Calculated properties

SevenNet-l3i5 (machine-learned potential) gives Y2AsPSe8 in I-4m2 (remark: without LO-TO splitting) a highest-frequency Γ mode without LO–TO splitting of 358 cm-1.

r²SCAN predicts that Cr4CdCoO8 in F-43m (using the CoZnCr4O8 cell parameters) has a total magnetic moment per atom of 1.1 Bohr magnetons per atom.

rev-vdW-DF2 predicts that ReMoTe4 in P-6m2 has a DOS near E_F (about ±0.2 eV) of 0.616 states/eV per atom, a spin polarisation near the Fermi level of 16.41 % and a largest single-site spin moment (m_max) of 0.374 μB.

r²SCAN predicts that TiSnSr2O6 in Pmm2 (using the Ba2SnTiO6 cell parameters) has a theoretical min. direct gap of 3.341 eV.